Computed values

Crystal & Symmetry & Theory & Result \\
\hline
TlAgCu2F8 & I422 & r²SCAN & electron density-of-states effective mass 0.64 m_0; effective DOS N$_{c}$ (T = 300 K) 1.3e+19 cm^-3; CB1–CB2 separation within the CBM spin channel 0.33 eV; effective hole mass 49 m_0; DOS effective mass m*$_{DOS}$ (holes) 24 m_0; effective density of states for holes at T = 300 K 2.9e+21 cm^-3 \\
monoclinic Mg$_{2}$Rh$_{4}$Zn$_{3}$ & No. 12 & r²SCAN & density of electronic states at ε$_{F}$ 0.44 per eV per atom \\
orthorhombic Ca$_{3}$BiP & No. 59 & r2SCAN+rVV10 & average volume of calcium atoms by Bader partitioning 15.8 Å³; average volume of bismuth atoms by Bader partitioning 57.7 Å³; average volume of phosphorus atoms by Bader partitioning 41.2 Å³ \\
trigonal RbPbAs & No. 156 & r2SCAN+rVV10 & hole effective mass in the ab plane 0.60 m_0; hole effective mass along c 0.32 m_0 \\
L12 Mn$_{3}$Sb & No. 221 & r²SCAN & cell volume per atom 16.3 Å³ per atom \\
Ca3Pt4Si2 & C2/m & r²SCAN & Im ε$_{inter}$ at ħω = 0.5 eV 62; Im ε$_{inter}$ at ħω = 0.75 eV 51; Im ε$_{inter}$ at ħω = 1 eV 46; Im ε$_{inter}$ at ħω = 1.25 eV 28; Im ε$_{inter}$ at ħω = 1.5 eV 19; Im ε$_{inter}$ at ħω = 2 eV 12 \\
monoclinic Cs$_{2}$TaNiSe$_{4}$ & No. 15 & r2SCAN+rVV10 shifted to the HSE06 gap & n(0) 2.13; high-frequency dielectric constant 4.52; n(589 nm) 2.24; Δn(λ → ∞) 0.235; optical anisotropy Δn (589 nm) 0.298; optical absorption edge at 1 μm⁻¹ (direct transitions only) 2.44 eV \\
orthorhombic C$_{2}$H$_{4}$N$_{3}$O$_{4}$PZn & No. 29 & r2SCAN + SOC & band gap E$_{g}$ including spin-orbit coupling (r2SCAN) 5.76 eV \\